First-principles data

Compound, Space group, Theory, Result
SrNiSn₃, Cmmm, r2SCAN, N(EF) with SOC 0.37 per eV per atom
W₂IrB₂, P4/mbm, r2SCAN, N(EF) with SOC 0.29 per eV per atom; cohesive energy Ec including the spin-orbit interaction 7.09 eV per atom
WPd₂Cu, R3m, r2SCAN, N(EF) with SOC 0.77 per eV per atom
Au₂InGe, R-3m, r2SCAN, N(EF) with SOC 0.40 per eV per atom
La₂RuAuN, P4/mmm, r2SCAN, N(EF) with SOC 0.42 per eV per atom
Hf₂TiZn₆, P6/mmm, r2SCAN, N(EF) with SOC 0.63 per eV per atom; cohesive energy Ec including the spin-orbit interaction 3.09 eV per atom
Rb₂CuMnI₆, Cm, r²SCAN+U+rVV10, N(EF) with SOC 0.12 per eV per atom
V₆Mo₅Ir, Immm, r2SCAN, N(EF) with SOC 0.51 per eV per atom